First-principles data

Within PBEsol, CuPt-ordered GaP0.5As0.5 (biaxially strained by +2% in the (0001) plane, cell otherwise fixed) is found to have a lowest optical phonon at the zone centre (negative if imaginary) of 69.23 cm⁻¹.
TiSi2 (Fm-3m) was studied in PBE, where its lowest optical phonon at the zone centre (negative if imaginary) equals 187.5 cm⁻¹.